{"formula": "Ge₃SiC₄", "sg": "P-6m2, hexagonal", "case": "neutral Si monovacancy (VSi), 32-atom supercell, referenced to the pure elements", "xc": "r²SCAN+rVV10", "energy of formation [eV]": 7.9}